Simulation summary

CuZn3 (P63/mmc) was studied in r2SCAN meta-GGA, where its formation energy equals -0.09 eV/atom. As measured, CuZn3 (phase not stated) has a formation enthalpy of -33.5 kJ/mol (298 K). LaSi2 (P6/mmm) was studied in r2SCAN meta-GGA, where its formation energy equals -0.67 eV/atom. Experimentally, LaSi2 (I41/amd) has a formation enthalpy of -44.4 kcal/mol (298 K). cubic lithium mercury antimonide (Li₄Hg₃Sb) (#229) was studied in r²SCAN+rVV10, where its formation energy equals -0.41 eV/atom. orthorhombic intermetallic Y₂Sn (#62) was studied in r2SCAN meta-GGA, where its formation energy equals -0.70 eV/atom. Within r2SCAN meta-GGA, orthorhombic intermetallic SrAuIn₄ (#63) is found to have a formation energy of -0.47 eV/atom. Within r²SCAN+rVV10, monoclinic Ca₂F₂O₂ (#12) is found to have a formation energy of -3.25 eV/atom. Sc2CoCuSn2 (P3m1) was studied in r2SCAN meta-GGA, where its formation energy equals -0.50 eV/atom. hexagonal intermetallic Li₂AcPd₃ (#191) was studied in r2SCAN meta-GGA, where its formation energy equals -0.61 eV/atom.